Simulation summary

Ir(111)-supported Cu5 cluster, lowest-energy structure lying parallel to the surface
functional: r²SCAN+rVV10
shortest Cu-Cu distance within the cluster: 2.50 Å
shortest distance to a surface Ir atom: 2.49 Å
net Bader charge on the cluster: 0.86 e
net Hirshfeld spin moment on the cluster: 0.0 μB
adhesion energy against the free cluster frozen in this shape (positive if bound): 11.07 eV

initially clean AlN(10-10) with 6.5 adsorbed HF molecules per nm², cell area 0.93 nm²
functional: r²SCAN+rVV10
mean Bader charge (added H bonded to 1 N): 0.43 e
mean H-N bond length (added H bonded to 1 N): 1.027 Å

amorphous InGaZnO4 of low density (4.75 g/cm³), Zn atom (bonded to 4 O; 3.93 Å from the defect) at interstitial H (charge -1; as H on metal; nearest metals Ga at 1.6 Å, In at 2.6 Å, Zn at 2.7 Å, In at 3.4 Å and Ga at 3.6 Å)
functional: HSE06 on r²SCAN geometries
remark: such values missed their lab check; a learned potential made the glass; usually not the lowest form at this charge; the sign means little, as η is near 1
quadrupole coupling C_Q of ⁶⁷Zn: -26.8 MHz

4H-SiC [P63mc], P on Si's site next to a vacancy of C, 4H polytype, charge +2, spin 1/2, on the quasi-cubic site of C and the quasi-cubic site of Si, about C3v symmetry, nucleus: C with 4 Si at 1.87 to 1.89 Å, 4.34 Å from the atom with the most spin, mean of 6 alike
functional: r²SCAN on HSE06 geometries
remark: in a test radical the isotropic part was over 25% off the all-electron value
isotropic ¹³C hyperfine coupling a: 3.29 MHz
axial ¹³C hyperfine coupling b (A∥ = a + 2b): 0.73 MHz

In2O3 (Ia-3) with F on 4.17% of the O sites (1.9×10²¹ cm⁻³), periodic array of neutral dopants, at the undoped r2SCAN lattice, no spin-orbit coupling
functional: LAK on r²SCAN geometries
remark: not checked against measurements
Fermi level above the conduction band edge (undoped host with as many electrons in jellium): 1.660 eV

TiN(100) (clean surface), surface Ti atom (bonded to 5 N, and to O of the adsorbate; 0.1 Å below the adsorbate-free surface's top heavy atom) beside intact adsorbed SiMe3(OMe), adsorption density 0.86 nm⁻²
functional: r²SCAN on r²SCAN+rVV10 geometries
Bader charge of Ti (ground state): 1.86 e
Bader charge of Ti (with the core hole, counting its charge): 1.49 e

amorphous In-Zn oxide (In:Zn = 1:1), O atom (neighbours Zn at 1.92 Å (which has 4 O), Zn at 2.09 Å (4 O), In at 2.25 Å (6 O), In at 2.36 Å (6 O)), defect-free, quenched sample 1, 1 eV broadening, energy scale calibrated to ZnO's measured peak
functional: LAK with a full core hole on r²SCAN geometries
remark: such values missed their lab check; a learned potential made the glass
onset of the O K-edge absorption (where the cross-section reaches 0.25 Mb): 531.34 eV
centroid of the O K-edge absorption (over 528 to 548 eV): 538.04 eV
peak energy of the O K-edge absorption (1st of 3 peaks): 533.1 eV
peak energy of the O K-edge absorption (2nd of 3 peaks): 535.5 eV
peak energy of the O K-edge absorption (3rd of 3 peaks): 543.1 eV

second intermediate in the aqueous cleavage of the Hf-O bond of Hf(OH)3-OHf(OH)3 (a cluster model of HfO2) by acetic acid, 3 further explicit waters, etchant at 1 mol/L, a path on which the metal first binds the new group; at this point: with the bond whole and a new group other than water on the metal
functional: ωB97M-V/SMD//B3LYP-D4
Hf-O Wiberg bond order (bond to the leaving group): 0.15
intrinsic atomic orbital charge on the central Hf: 1.73 e
intrinsic atomic orbital charge on the leaving O: -0.69 e

gas-phase dissociative ionization e⁻ + TaF5(SMe2) → TaF4(SMe2) + F⁺ + 2 e⁻
functional: ωB97M-V//ωB97X-D3(BJ)
remark: not checked against measurements
thermochemical threshold energy at 0 K: 23.61 eV

one Si atom filling a monovacancy 4.4 Å beneath the Mo(110) surface
functional: BEEF-vdW on rescaled rev-vdW-DF2 geometries
remark: the same calculation in rev-vdW-DF2 missed its lab check on pure metals
substitution energy (Si taken from solid Si, Mo returned to solid Mo): -0.46 eV

clean Ru(0001) surface, surface Ru atom (bonded to 9 Ru, and to Cl and Mo of the adsorbate; 0.1 Å above the adsorbate-free surface's top heavy atom) beside reacted MoOCl4 (split into ClMoO (on Ru) and 3 × Cl (on Ru)), adsorption density 0.99 nm⁻²
functional: r²SCAN on r²SCAN+rVV10 geometries
remark: other products may be lower
Bader charge of Ru (ground state): -0.02 e
Bader charge of Ru (with the core hole, counting its charge): -0.30 e

single Mo adatom on monolayer MoS2 under 1.5% of biaxial tension
functional: GGA-PBEsol
remark: the same calculation in r2SCAN+rVV10 missed its lab check on metal adatoms; the adatom is metastable, as it's lower once it enters or rearranges the surface
adsorption energy from the free atom (negative if bound): -2.076 eV